Compound & Symmetry & Method & Result & measured \\
\hline
ZrP2 & Pnma & DFT (r2SCAN) & density 5.03 g/cm³; cohesive energy 5.24 eV/atom; states at Fermi level 0.13 per eV per atom & density 5.098 g/cm³ (X-ray) \\
Ru4MnSr10O20 & No. 87 & DFT (r2SCAN) & density 5.72 g/cm³; energy above competing phases 4 meV/atom; cohesive energy 5.38 eV/atom & - \\